DFT results

At the HSE06 ΔSCF on r²SCAN+rVV10 geometries level, an S atom (bonded to H and C, and to Zr of the surface; donating an H bond to O) of intact adsorbed MeSH on bare monoclinic ZrO2(-111) (coverage 0.75 per nm²) (remark: its lab check passed, but had no case like this; at best metastable, as a reacted form is lower) shows a S 2p3/2 BE (vs. E_vac of the adsorbate-free surface, one-point calibration to experiment) of 168.62 eV. At the PBEsol ΔSCF on r²SCAN+rVV10 geometries level, an S atom (bonded to H and C, and to Pt of the surface) of intact adsorbed EtSH on pristine platinum (111) substrate (coverage 0.94 per nm²) (remark: its lab check passed, but had no case like this) shows a BE(S 2p3/2) relative to the Fermi edge with single-line experimental calibration of 163.43 eV. According to HSE06 ΔSCF on r²SCAN+rVV10 geometries, a surface S atom (bonded to 3 Zn; accepting an H bond from N, accepting an H bond from S; 2.0 Å below the adsorbate-free surface's top heavy atom) beside reacted NH3 (turned into NH4 (with H from the slab, with no bond to the surface)) on zinc-blende ZnS(110) at one H2S per top Zn, of which 1/3 have split into SH and H (coverage 0.82 per nm²) (remark: its lab check passed, but had no case like this; the surface is metastable, as it has a lower form; other products may be lower) has a S 2p3/2 BE (vs. E_vac of the adsorbate-free surface, one-point calibration to experiment) of 166.09 eV and a S 2p3/2 BE shift from the substrate signal of -0.27 eV. At the r²SCAN ΔSCF on r²SCAN+rVV10 geometries level, an S atom (in C2H5S; bonded to C, and to Si of the surface) of reacted EtSH (split into C2H5S (on Si) and H (on C)) on adsorbate-free 4H-SiC(11-20) surface (coverage 0.93 per nm²) (remark: its lab check passed, but had no case like this; other products may be lower) shows a S 2p3/2 BE (vs. E_vac of the adsorbate-free surface, one-point calibration to experiment) of 167.00 eV. At the PBEsol ΔSCF on r²SCAN+rVV10 geometries level, an S atom (in OS; bonded to O, and to Ti of the surface) of reacted SOCl2 (split into OS (on Ti) and 2 × Cl (on Ti)) on clean TiN(100) surface (coverage 0.86 per nm²) (remark: its lab check passed, but had no case like this; other products may be lower) shows a BE(S 2p3/2) relative to the Fermi edge with single-line experimental calibration of 161.99 eV. According to HSE06 ΔSCF, an added S atom (bonded to 1 Si at 2.00 Å; 2.7 Å into the amorphous SiO2 from the interface) at a Si dangling bond (backed by three O) with added S (charge -1; 2.9 Å into the amorphous SiO2 from the interface) in a stack of SiO2 layer on the (001) surface of silicon (remark: atoms' shifts narrowly missed their lab check; one small model of the interface) has a S 2p3/2 peak position in binding energy (zero at the Si VBM, one-point experimental calibration) of 159.04 eV. At the HSE06 ΔSCF level, an added S atom (bonded to 2 Al at 2.26 to 2.28 Å, 1 Ga at 2.47 Å and 1 In at 2.87 Å; 0.6 Å into the amorphous Al2O3 from the interface) at an O vacancy with added S (charge 0; 0.6 Å into the amorphous Al2O3 from the interface) in a stack of Al2O3 on InGa3Zn2O8 (both amorphous) (remark: atoms' shifts narrowly missed their lab check; one small model of the interface; includes a wider rearrangement of the stack) shows a core-level S 2p3/2 binding energy (on a scale that puts the mean O 1s line of the amorphous Al2O3 at 531 eV, calibrated to one measured line of each element) of 161.66 eV. According to PBEsol ΔSCF on r²SCAN+rVV10 geometries, an S atom (bonded to H and C, and to 2 Pd of the surface) of intact adsorbed EtSH on pristine palladium (111) substrate (coverage 0.95 per nm²) (remark: its lab check passed, but had no case like this) has a BE(S 2p3/2) relative to the Fermi edge with single-line experimental calibration of 163.64 eV. According to RPBE ΔSCF on r²SCAN+rVV10 geometries, an S atom (bonded to 2 Si and Ti of the surface) of reacted SF4 (split into S (on Si and Ti), 3 × F (on Ti) and F (on Si and Ti)) on clean C54-TiSi2(001) (coverage 0.64 per nm²) (remark: its lab check passed, but had no case like this; the thin slab distorts; the surface is metastable, as it has a lower form; other products may be lower) has a BE(S 2p3/2) relative to the Fermi edge with single-line experimental calibration of 162.15 eV. At the HSE06 ΔSCF on r²SCAN+rVV10 geometries level, an S atom (bonded to H and C, and to Cu of the surface) of intact adsorbed EtSH on clean Cu2O(111) surface (coverage 0.81 per nm²) (remark: its lab check passed, but had no case like this; another termination may be more stable; the surface is metastable, as it has a lower form; less sure, as electrons probably drifted into a level that the hole pulls down) shows a S 2p3/2 BE (vs. E_vac of the adsorbate-free surface, one-point calibration to experiment) of 169.53 eV. According to RPBE ΔSCF on r²SCAN+rVV10 geometries, an S atom (bonded to H and C, and to 2 Ta of the surface) of intact adsorbed EtSH on pristine tantalum (110) substrate (coverage 0.81 per nm²) (remark: its lab check passed, but had no case like this; at best metastable, as a reacted form is lower) has a BE(S 2p3/2) relative to the Fermi edge with single-line experimental calibration of 163.78 eV. According to PBEsol ΔSCF on r²SCAN+rVV10 geometries, an S atom (bonded to H and C, and to Hf of the surface) of intact adsorbed BuSH on monoclinic HfO2 (-111) surface after fluorination (18.3 × 10¹⁴ F atoms/cm²) (coverage 0.76 per nm²) (remark: its lab check passed, but had no case like this; the surface is metastable, as it has a lower form; a bond of the surface opens) has a S 2p3/2 BE (vs. E_vac of the adsorbate-free surface, one-point calibration to experiment) of 169.69 eV. According to HSE06 ΔSCF on r²SCAN+rVV10 geometries, a surface S atom (bonded to H and Ge, and to Al of the adsorbate; 0.2 Å below the adsorbate-free surface's top heavy atom) beside the adsorbed product of the step S-H* + AlMe3 → S-AlMe2* + CH4 on SH- and H-passivated Ge(100)-2×1 (one of each per dimer, SH lining one side of the row and H the other) (coverage 0.78 per nm²) (remark: its lab check passed, but had no case like this; the product may have lower forms) has a S 2p3/2 BE (vs. E_vac of the adsorbate-free surface, one-point calibration to experiment) of 168.01 eV.